Computed values

Within DFT-r2SCAN, Y₅Ru₂O₁₂ (yttrium ruthenium oxide) (C2/m, monoclinic) is found to have a shear modulus of 74 GPa and a Young's modulus of 195 GPa.

Cu3InO6 (Cmmm) was studied in DFT-r2SCAN, where its shear modulus equals 76 GPa and its Young's modulus equals 201 GPa.

Within DFT-r2SCAN, magnesium sulfite (Pnma, orthorhombic) is found to have a shear modulus of 60 GPa and a Young's modulus of 148 GPa.

Within DFT-r2SCAN, CaCu₄P₂ (calcium copper phosphide) (P2₁/c, monoclinic) is found to have a shear modulus of 42 GPa and a Young's modulus of 111 GPa.

ZrNi4P2 (P42/mnm) was studied in DFT-r2SCAN, where its shear modulus equals 91 GPa and its Young's modulus equals 238 GPa.

MgV₃O₇ (magnesium vanadium oxide) (Pnma, orthorhombic) was studied in r2SCAN+U, where its shear modulus equals 40 GPa and its Young's modulus equals 104 GPa.

the Mg-Co-Cu compound Mg₄CoCu₃ (Pmm2, orthorhombic) was studied in DFT-r2SCAN, where its shear modulus equals 33 GPa and its Young's modulus equals 85 GPa.

Within DFT-PBEsol, half-Heusler TiNiSb is found to have a shear modulus of 64 GPa and a Young's modulus of 167 GPa.

Within DFT-r2SCAN, the Sm-Ga-Sn compound Sm₃Ga₂Sn₃ (Cmcm, orthorhombic) is found to have a shear modulus of 40 GPa and a Young's modulus of 101 GPa.

Within r2SCAN+rVV10, zinc-blende AlP (F-43m) is found to have a shear modulus of 51 GPa and a Young's modulus of 129 GPa.

Within r2SCAN+rVV10, Y₃SiTe₂ (Immm, orthorhombic) is found to have a shear modulus of 42 GPa and a Young's modulus of 105 GPa.

Within DFT-PBEsol, dicobalt germanide (Pnma, orthorhombic) is found to have a shear modulus of 90 GPa and a Young's modulus of 236 GPa.

Within DFT-PBEsol, Mg₃In₂S₆ (magnesium indium sulfide) (C2/m, monoclinic) is found to have a shear modulus of 39 GPa and a Young's modulus of 97 GPa.

Within r2SCAN+U, Ca2CoReO6 (P21/c) is found to have a shear modulus of 64 GPa and a Young's modulus of 168 GPa.

Within r2SCAN+rVV10, Cu₃GaTe₄ (copper gallium telluride) (I4̄2m, tetragonal) is found to have a shear modulus of 15 GPa and a Young's modulus of 41 GPa.

Within DFT-r2SCAN, Gd2Ru2O7 (Fd-3m) is found to have a shear modulus of 92 GPa and a Young's modulus of 240 GPa.

Within r2SCAN+rVV10, silicon monosulfide (Pnma, orthorhombic) is found to have a shear modulus of 30 GPa and a Young's modulus of 67 GPa.

Within r2SCAN+U, K₃Ni₂O₄ (potassium nickel oxide) (Cmcm, orthorhombic) is found to have a shear modulus of 21 GPa and a Young's modulus of 54 GPa.

Within DFT-r2SCAN, CuZnGaTe₃ (copper zinc gallium telluride) (Cm, monoclinic) is found to have a shear modulus of 27 GPa and a Young's modulus of 69 GPa.

Sc2Co3Si5 (C2/c) was studied in DFT-r2SCAN, where its shear modulus equals 90 GPa and its Young's modulus equals 229 GPa.

Within r2SCAN+rVV10, the Ba-Ca-Zn compound BaCaZn (P4/nmm, tetragonal) is found to have a shear modulus of 11 GPa and a Young's modulus of 27 GPa.

Within DFT-r2SCAN, Ti4SiC2 (Cmcm) is found to have a shear modulus of 123 GPa and a Young's modulus of 303 GPa.

Sc₃SiS₂ (Immm, orthorhombic) was studied in DFT-PBEsol, where its shear modulus equals 64 GPa and its Young's modulus equals 157 GPa.

Within DFT-r2SCAN, the Ti-Ni-Cu compound TiNi₆Cu (P4/mmm, tetragonal) is found to have a shear modulus of 93 GPa and a Young's modulus of 244 GPa.